Compound	Symmetry	Case	Functional	Calculated direct band gap [eV]
orthorhombic ordered Zr<sub>0.25</sub>Hf<sub>0.75</sub>O<sub>2</sub>	C222	constrained to the ZrTi<sub>3</sub>O<sub>8</sub> lattice	PBEsol	4.415